Computed values

With RPBE//r²SCAN+rVV10, we obtain for the reaction O-AlEt2* + O3 → O-AlEt(OOOEt)* (oxidant's insertion; following O-H* + AlEt3 → O-AlEt2* + C2H6; the grafted Al is bonded to one O and one OH of the surface) on α-Al2O3(0001), hydroxylated, 15.3 bridging OH groups/nm² (A = 1.37 nm² per surface cell) (remark: not checked against measurements) a reaction energy (from the separated reactants to the product) of -2.96 eV.

Calculations on the reaction Zr(cyclo[CCHCHCHCH])* → Zr* + cyclo[CCHCHCHCH]* on Al-terminated D023-ZrAl3(110) with RPBE//rev-vdW-DF2 (remark: this method puts whole depositions too far uphill) yield a reaction energy (each species adsorbed separately) of 1.57 eV.

With optB88-vdW//rev-vdW-DF2, we obtain for the reaction Al(C2H5)(dmap)* → Al(C2H5)* + dmap* on Al/Cu-terminated θ-CuAl2(101) (dmap: 1-dimethylamino-2-propoxide) (remark: this method puts whole depositions too far uphill) a reaction energy (each species adsorbed separately) of 0.51 eV.

Calculations on the etch step *TaBr + *Br → TaBr2(g) (the Ta is an adatom, and takes Br from the terrace) on Ta(110) with a terrace Br coverage of 0.8 nm⁻² (surface area of 1.23 nm² per cell) with r²SCAN+rVV10 (remark: not checked against measurements) yield a reaction energy (to the adsorbed products, before desorption) of 0.34 eV.

With RPBE//r²SCAN+rVV10, we obtain for the etch step *Zn + *SH + HCl(g) → *Zn-Cl + H2S(g) (HCl turning SH into H2S; once the site has reacted with 1 HCl) on bare cubic zinc-blende ZnS(110) (surface area of 1.22 nm² per cell) (remark: not checked against measurements; the product is barely a minimum) a reaction energy (from the separated reactants to the adsorbed products, before desorption) of 0.69 eV.

With rev-vdW-DF2//r²SCAN+rVV10, we obtain for the etch step *NH2 + *NH → *N + NH3(g) (NH3 forming from NH2 and a neighbouring NH; once the site has reacted with 3 HCl) on bare cubic TaN(100), distorted (surface area of 1.54 nm² per cell) (remark: not checked against measurements; its electronic state is in doubt; other bonds change too; the ideal slab's distortion is peculiar to this cell; the initial surface may have a lower form; the reference surface relaxed to a lower form) a reaction energy (to the separated products) of 1.49 eV, a reaction energy (to the separated products, at the best site found) of 0.87 eV and a reaction energy (to the adsorbed products, before desorption) of -0.38 eV.

Calculations on the reaction SiH4* → SiH3* + H* on Ru(0001) precovered with 6.9 Cl per nm² (1.02 nm² cell) with r²SCAN+rVV10//rev-vdW-DF2 (remark: not checked against measurements; it may split as it lands) yield a reaction energy (each species adsorbed separately) of -0.35 eV.

With rev-vdW-DF2 on r²SCAN+rVV10 geometries, we obtain for the reaction Ta-O + CH3OH → Ta-OCH3 + H-O of one molecule with one Ta-O bond in vitreous Ta2O5 (at a typical 2.03 Å bond making Ta–O–Ta angles of 130° and 135°, target Ta bonded to 6 O, leaving O to 3 Ta) (remark: the same calculation in r2SCAN+rVV10 missed its lab check on reaction energies; a learned potential made the glass; other bonds change too; the search is unsure in glasses with a metal; the attacked bond doesn't fully break) a reaction energy (from the free gas and the empty glass, negative if favourable) of 1.24 eV.